Calculated properties

Q: What does HSE06 ΔSCF on r2SCAN+rVV10 geometries give for a C atom (bonded to 3 H and Pt; one of 3 alike) of intact adsorbed Pt(MeCp)Me3 on a-Al<sub>2</sub>O<sub>3</sub> (7.2 F/nm²) (at a coverage of 0.90/nm²) (remark: its lab check passed, but had no case like this; one small patch, and a learned potential made the glass; the surface is metastable, as it has a lower form)?
A: The core-level C 1s binding energy (from the vacuum level of the adsorbate-free surface, calibrated to one measured line) is 290.05 eV.

Task: estimate the HSE06 ΔSCF on r2SCAN+rVV10 geometries result for a C atom (in C6H17HfN3; bonded to 3 H and N; 3.3 Å above the adsorbate-free surface's top heavy atom; one of 2 alike) of reacted Hf(NMe2)4 (split into C6H17HfN3 (on N and Si), H (on N) and C2H6N (on Si)) on pristine β-Si<sub>3</sub>N<sub>4</sub>(10-10) (at a coverage of 0.76/nm²) (remark: its lab check passed, but had no case like this; other products may be lower).
Answer: core-level C 1s binding energy (from the vacuum level of the adsorbate-free surface, calibrated to one measured line) 291.61 eV